Task: estimate the MS-PBEl result for a PtTi2(100) slab in I4/mmm (11.0 Å thin film).
Answer: electronic density of states near the Fermi level (within about 0.2 eV) 0.811 states/eV per atom

Task: estimate the r²SCAN result for the (11-20) surface of MgScS2 in R-3m (5.4 Å film).
Answer: electronic density of states near the Fermi level (within about 0.2 eV) 0.539 states/eV per atom

Q: What does HSE give for a (10-10) slab of Cu2RhSc3 (slab thickness ca. 8 Å, Miller indices {211} in the underlying cubic lattice, Au substitution at the outermost Cu positions)?
A: The electronic density of states near the Fermi level (within about 0.2 eV) is 0.562 states/eV per atom.

Q: What does r²SCAN give for the (110) surface of MgPdAuZn in F-43m (8.8 Å film)?
A: The electronic density of states near the Fermi level (within about 0.2 eV) is 0.344 states/eV per atom.

Task: estimate the r²SCAN result for a (101) slab of IrNb (slab thickness of about 9 Å).
Answer: electronic density of states near the Fermi level (within about 0.2 eV) 0.813 states/eV per atom

Q: What does GGA-PBEsol give for CaPd2Sn in Pmmn?
A: The electronic density of states near the Fermi level (within about 0.2 eV) is 0.418 states/eV per atom.

Q: What does PBEsol+SOC give for Ni4Zn in R-3m?
A: The electronic density of states near the Fermi level (within about 0.2 eV) is 1.385 states/eV per atom, the largest local magnetic moment (spin contribution) is 0.601 Bohr magnetons and the maximum absolute local orbital moment is 0.050 Bohr magnetons.

Task: estimate the GGA-PBEsol result for an AgMnSe2(10-10) slab in P-3m1 (9.8 Å thin film).
Answer: electronic density of states near the Fermi level (within about 0.2 eV) 0.360 states/eV per atom, degree of spin polarisation around EF 92.11 % and largest local magnetic moment (spin contribution) 3.936 Bohr magnetons